Calculated properties

1. C15H15N3O2 (P-1): r2SCAN+rVV10 mean Bader atomic volume of carbon 9.8 Å³, mean Bader atomic volume of hydrogen 5.9 Å³, mean Bader atomic volume of oxygen 17.5 Å³, mean Bader atomic volume of nitrogen 12.4 Å³
2. zirconium thallium carbide MAX phase: r2SCAN mean Bader atomic volume of zirconium 14.5 Å³, mean Bader atomic volume of thallium 30.0 Å³, mean Bader atomic volume of carbon 15.2 Å³
3. C12H9Cl5FeN3P3 (P21/m): r2SCAN+rVV10 mean Bader atomic volume of iron 10.2 Å³, mean Bader atomic volume of carbon 11.4 Å³, mean Bader atomic volume of phosphorus 4.5 Å³, mean Bader atomic volume of nitrogen 19.2 Å³, mean Bader atomic volume of hydrogen 6.1 Å³, mean Bader atomic volume of chlorine 32.5 Å³
4. CrGaMn2O6 (P1): r2SCAN+U mean Bader atomic volume of manganese 7.9 Å³, mean Bader atomic volume of gallium 7.2 Å³, mean Bader atomic volume of chromium 7.7 Å³, mean Bader atomic volume of oxygen 11.5 Å³
5. Zn10AuAg4 (C2/m): r2SCAN mean Bader atomic volume of silver 18.7 Å³, mean Bader atomic volume of gold 21.9 Å³, mean Bader atomic volume of zinc 14.6 Å³
6. Rb3SiF7 (P4/mbm): r2SCAN mean Bader atomic volume of rubidium 24.9 Å³, mean Bader atomic volume of silicon 2.3 Å³, mean Bader atomic volume of fluorine 14.8 Å³
7. Al6PtIr5 (Cmmm): r2SCAN mean Bader atomic volume of iridium 23.0 Å³, mean Bader atomic volume of platinum 22.3 Å³, mean Bader atomic volume of aluminum 4.3 Å³
8. Tl2TeSe3 (C2/c): r2SCAN+rVV10 mean Bader atomic volume of thallium 29.6 Å³, mean Bader atomic volume of tellurium 25.2 Å³, mean Bader atomic volume of selenium 30.9 Å³
9. orthorhombic ruthenium diboride: r2SCAN mean Bader atomic volume of ruthenium 12.9 Å³, mean Bader atomic volume of boron 7.0 Å³
10. PaCeK2Se4 (P2/m): r2SCAN+rVV10 mean Bader atomic volume of potassium 21.4 Å³, mean Bader atomic volume of cerium 21.8 Å³, mean Bader atomic volume of protactinium 23.2 Å³, mean Bader atomic volume of selenium 38.8 Å³
11. Re2O3Cl7 (P21/c): r2SCAN+rVV10 mean Bader atomic volume of rhenium 11.2 Å³, mean Bader atomic volume of oxygen 15.4 Å³, mean Bader atomic volume of chlorine 27.9 Å³
12. Y2Zn2Te (P-6m2): r2SCAN mean Bader atomic volume of yttrium 17.2 Å³, mean Bader atomic volume of zinc 22.8 Å³, mean Bader atomic volume of tellurium 42.0 Å³
13. Hg2BaO2Cl2 (P4/mbm): r2SCAN mean Bader atomic volume of barium 25.4 Å³, mean Bader atomic volume of mercury 21.7 Å³, mean Bader atomic volume of oxygen 14.4 Å³, mean Bader atomic volume of chlorine 28.2 Å³
14. Sr2IrPd3Ga4 (P-4m2): r2SCAN mean Bader atomic volume of strontium 18.1 Å³, mean Bader atomic volume of iridium 24.5 Å³, mean Bader atomic volume of palladium 23.1 Å³, mean Bader atomic volume of gallium 16.5 Å³
15. Co2KSe2 (I4/mmm): r2SCAN mean Bader atomic volume of potassium 20.5 Å³, mean Bader atomic volume of cobalt 12.8 Å³, mean Bader atomic volume of selenium 29.2 Å³
16. Zr4CoAg (P4/mcc): r2SCAN mean Bader atomic volume of zirconium 19.2 Å³, mean Bader atomic volume of cobalt 19.4 Å³, mean Bader atomic volume of silver 23.0 Å³
17. Co15Ti2Y2 (R-3m): r2SCAN mean Bader atomic volume of yttrium 14.2 Å³, mean Bader atomic volume of titanium 10.1 Å³, mean Bader atomic volume of cobalt 13.3 Å³
18. Fe3Co5 (Fmmm): r2SCAN mean Bader atomic volume of iron 11.0 Å³, mean Bader atomic volume of cobalt 11.5 Å³
19. FrEuSb (P4/nmm): r2SCAN+rVV10 mean Bader atomic volume of francium 50.1 Å³, mean Bader atomic volume of europium 25.6 Å³, mean Bader atomic volume of antimony 61.4 Å³
20. Zr2Y2O5S2 (I4/mmm): r2SCAN mean Bader atomic volume of yttrium 13.2 Å³, mean Bader atomic volume of zirconium 11.0 Å³, mean Bader atomic volume of oxygen 16.2 Å³, mean Bader atomic volume of sulfur 25.1 Å³
21. AuRu2Ti3 (P4/mmm): r2SCAN mean Bader atomic volume of titanium 9.6 Å³, mean Bader atomic volume of ruthenium 20.1 Å³, mean Bader atomic volume of gold 22.7 Å³
22. ZrSb (P63/mmc): r2SCAN+rVV10 mean Bader atomic volume of zirconium 16.4 Å³, mean Bader atomic volume of antimony 34.2 Å³
23. AuV8Nb3 (P3m1): r2SCAN mean Bader atomic volume of niobium 16.7 Å³, mean Bader atomic volume of vanadium 13.3 Å³, mean Bader atomic volume of gold 23.0 Å³
24. Ca2Ni3Si5 (Ibam): r2SCAN mean Bader atomic volume of calcium 12.2 Å³, mean Bader atomic volume of nickel 15.1 Å³, mean Bader atomic volume of silicon 16.3 Å³